r2SCAN on HSE06 geometries predicts that a pair made of hafnium-site titanium and oxygen-site sulfur (TiHf–SO) in monoclinic HfO2 [P2_1/c] (charge +1, spin 1/2, on the O site with 3 Hf at a mean 2.08 Å, about C1 symmetry, nucleus: S with 1 O at 2.27 Å, 1 Ti at 2.32 Å and 3 Hf at 2.49 to 2.87 Å, part of the defect and with the most spin) (remark: this charge is never the stable one; the isotropic part lacks core polarization) has an isotropic component of the sulfur-33 hyperfine interaction of 61.7 MHz and an anisotropic ³³S hyperfine parameter b (A∥ = a + 2b) of 50.9 MHz.